DFT results

At the rev-vdW-DF2 level, CrSiTe3 in R-3 shows a cell parameter a of 6.813 angstrom, a lattice constant c of 20.41 angstrom, a crystal density of 5.620 g/cm^3, a mean distance to the closest neighbouring atom of 2.540 angstrom and an average interlayer distance d of 6.805 angstrom. In the lab, CrSiTe3 (R-3) shows a = 6.747 Å (hexagonal) and a density of 5.621 g/cm³ (hexagonal, calculated from X-ray cell).